Task: estimate the r2SCAN+rVV10 result for monoclinic TaSb2(001) deposited on pyrite-type CuS2(110).
Answer: work of separation 3.25 J/m², shortest distance across 2.38 Å and contact potential -1.64 eV

Task: estimate the r2SCAN+rVV10 result for orthorhombic SrBi2Ta2O9(100) deposited on tetragonal AlInP2(001) [zincblende (100)].
Answer: work of separation 1.23 J/m², shortest distance across 2.15 Å and interface dipole 1.17 eV